Calculated properties

At the r2SCAN level, La3Cu2AgIn3 [P-62m] shows a quadrupole coupling size (Cu) of 30.3 MHz, a highest NQR line (Cu) of 15.2 MHz, a field gradient Vzz (Ag) of -2.94 ×10²¹ V/m², a field gradient's asymmetry (Ag) of 0.00, a field gradient Vzz (In) of 7.00 ×10²¹ V/m² and a field gradient's asymmetry (In) of 0.15.
At the r2SCAN level, LuIn(BO3)2 [R-3] shows a quadrupole coupling size (In) of 47.3 MHz, a highest NQR line (In) of 7.89 MHz, a field gradient Vzz (B) of 2.75 ×10²¹ V/m², a field gradient's asymmetry (B) of 0.00, a quadrupole coupling size (B) of 2.70 MHz and a highest NQR line (B) of 1.35 MHz.
According to r2SCAN, HfZrMoZn [P4mm] has a quadrupole coupling size (Zr) of 13.0 MHz, a highest NQR line (Zr) of 3.90 MHz, a field gradient Vzz (Mo) of 9.07 ×10²¹ V/m², a field gradient's asymmetry (Mo) of 0.00, a quadrupole coupling size (Mo) of 4.83 MHz and a highest NQR line (Mo) of 1.45 MHz.
At the r2SCAN level, K2Sc2HfS6 [C2/m] shows a quadrupole coupling size (Sc) of 1.52 MHz, a highest NQR line (Sc) of 0.318 MHz, a field gradient Vzz (Hf) of -1.92 ×10²¹ V/m², a field gradient's asymmetry (Hf) of 0.83, a quadrupole coupling size (Hf) of 156 MHz and a highest NQR line (Hf) of 31.0 MHz.
According to r2SCAN+rVV10, Na2Al2Te3S [C2] has a quadrupole coupling size (Al) of 4.67 MHz, a highest NQR line (Al) of 1.32 MHz, a field gradient Vzz (S) of -6.68 ×10²¹ V/m², a field gradient's asymmetry (S) of 0.98, a quadrupole coupling size (S) of 11.2 MHz and a highest NQR line (S) of 6.44 MHz.
At the r2SCAN level, BeInF5 [C2/c] shows a quadrupole coupling size (In) of 48.6 MHz and a highest NQR line (In) of 7.82 MHz.
According to r2SCAN, ThMgSn [I4/mmm] has a quadrupole coupling size (Mg) of 2.65 MHz, a highest NQR line (Mg) of 0.791 MHz, a field gradient Vzz (Sn) of 5.40 ×10²¹ V/m² and a field gradient's asymmetry (Sn) of 0.00.
At the r2SCAN level, Ti2CuSb3 [P-4m2] shows a quadrupole coupling size (Cu) of 10.2 MHz and a highest NQR line (Cu) of 5.11 MHz.
At the r2SCAN level, SrBiCuS3 [P21/m] shows a quadrupole coupling size (Bi) of 119 MHz, a highest NQR line (Bi) of 19.7 MHz, a field gradient Vzz (Cu) of 1.58 ×10²¹ V/m², a field gradient's asymmetry (Cu) of 0.45, a quadrupole coupling size (Cu) of 8.40 MHz and a highest NQR line (Cu) of 4.34 MHz.
According to r2SCAN, Ca2Au7Ge2 [C2/m] has a quadrupole coupling size (Ge) of 11.0 MHz and a highest NQR line (Ge) of 1.80 MHz.
According to r2SCAN, Gd3Mg3CuAl2 [P-62m] has a quadrupole coupling size (Mg) of 0.511 MHz, a highest NQR line (Mg) of 0.138 MHz, a field gradient Vzz (Cu) of -0.36 ×10²¹ V/m², a field gradient's asymmetry (Cu) of 0.77, a quadrupole coupling size (Cu) of 1.92 MHz and a highest NQR line (Cu) of 1.05 MHz.
At the r2SCAN level, ZrCo2SiB [I4mm] shows a quadrupole coupling size (B) of 0.426 MHz and a highest NQR line (B) of 0.213 MHz.
At the r2SCAN+rVV10 level, Rb2Cr2SnSe6 [C2/m] shows a quadrupole coupling size (Cr) of 1.28 MHz, a highest NQR line (Cr) of 0.721 MHz, a field gradient Vzz (Sn) of -1.83 ×10²¹ V/m² and a field gradient's asymmetry (Sn) of 0.34.
At the r2SCAN level, Rb2Ce(BO3)2 [R-3m] shows a quadrupole coupling size (O) of 3.51 MHz and a highest NQR line (O) of 0.970 MHz.
At the r2SCAN+U level, CrNbF6 [I4/mmm] shows a quadrupole coupling size (Nb) of 37.9 MHz and a highest NQR line (Nb) of 6.31 MHz.
According to r2SCAN, SrCrTeO6 [P312] has a quadrupole coupling size (O) of 6.00 MHz and a highest NQR line (O) of 1.66 MHz.
According to r2SCAN+rVV10, Rb3AuHCl [P21/m] has a quadrupole coupling size (Cl) of 0.720 MHz and a highest NQR line (Cl) of 0.360 MHz.
According to r2SCAN, PdSb2O4 [P4/ncc] has a quadrupole coupling size (O) of 5.51 MHz and a highest NQR line (O) of 1.64 MHz.
At the r2SCAN level, Cr2Pd8Ge [Immm] shows a quadrupole coupling size (Ge) of 44.5 MHz and a highest NQR line (Ge) of 7.35 MHz.
At the r2SCAN level, HfNiPdZn [I-4m2] shows a quadrupole coupling size (Ni) of 16.2 MHz, a highest NQR line (Ni) of 8.10 MHz, a field gradient Vzz (Pd) of -4.91 ×10²¹ V/m², a field gradient's asymmetry (Pd) of 0.00, a quadrupole coupling size (Pd) of 78.4 MHz and a highest NQR line (Pd) of 23.5 MHz.
At the r2SCAN+rVV10 level, C16H17ClN4OS [P-1] shows a quadrupole coupling size (S) of 39.2 MHz, a highest NQR line (S) of 21.6 MHz, a field gradient Vzz (Cl) of 34.7 ×10²¹ V/m², a field gradient's asymmetry (Cl) of 0.14, a quadrupole coupling size (Cl) of 68.6 MHz and a highest NQR line (Cl) of 34.4 MHz.
At the r2SCAN+U level, TlSnVF6 [P1] shows a quadrupole coupling size (V) of 10.6 MHz and a highest NQR line (V) of 2.25 MHz.
According to r2SCAN, BaInAl [Pnma] has a quadrupole coupling size (In) of 26.9 MHz, a highest NQR line (In) of 4.41 MHz, a field gradient Vzz (Al) of -0.43 ×10²¹ V/m², a field gradient's asymmetry (Al) of 0.26, a quadrupole coupling size (Al) of 1.54 MHz and a highest NQR line (Al) of 0.455 MHz.
At the r2SCAN level, ScNbAs [Pnma] shows a quadrupole coupling size (Nb) of 24.8 MHz, a highest NQR line (Nb) of 4.11 MHz, a field gradient Vzz (As) of 4.71 ×10²¹ V/m², a field gradient's asymmetry (As) of 0.08, a quadrupole coupling size (As) of 35.4 MHz and a highest NQR line (As) of 17.7 MHz.